Simulation summary

| Formula | Case | Functional | Remark | Frozen-geometry removal energy E_rem of neutral HfCl [eV] |
|---|---|---|---|---|
| hydroxylated m-HfO2(-111) (terminal OH: 2.3 nm⁻², bridging OH: 2.3 nm⁻²) with 3.1 nm⁻² Cl replacing OH | recoil ejection of HfCl from the surface, outward normal kick, whole HfCl moiety with shared ligands, anchored by 6 Hf-O, 1 Hf-Cl and 1 Cl-Hf bonds, Hf 2.51 Å below the highest atom, 1.31 nm² cell, 0 K | r2SCAN | not checked against measurements | 21.74 |